{"compound": "Pd7Al", "space_group": "Fm-3m, #225", "system": "(110) facet", "method": "r2SCAN", "surface energy [J/m²]": 1.7}
{"compound": "Cu3Ta4O12", "space_group": "R3c", "system": "(11-23) surface", "method": "r2SCAN", "surface energy [J/m²]": 1.1}
{"compound": "Cu4CdZnGe2O8", "space_group": "Pbcm, #57", "system": "(110) facet", "method": "r2SCAN", "surface energy [J/m²]": 0.9}
{"compound": "HfZr2TaC2N2", "space_group": "Cmmm", "system": "(021) surface", "method": "r2SCAN", "surface energy [J/m²]": 1.7}
{"compound": "Ba3Pt4Au11", "space_group": "P-62m, #189", "system": "(21-30) facet", "method": "r2SCAN", "surface energy [J/m²]": 1.0}
{"compound": "CoAl3", "space_group": "C2/m, #12", "system": "(111) facet, no spin", "method": "r2SCAN", "surface energy [J/m²]": 1.7}
{"compound": "Ba3Pt7Au8", "space_group": "Cmmm, #65", "system": "(010) facet", "method": "r2SCAN", "surface energy [J/m²]": 1.1}
{"compound": "KMn3Sb4", "space_group": "P-3m1", "system": "(0001) surface", "method": "r2SCAN", "surface energy [J/m²]": 0.5}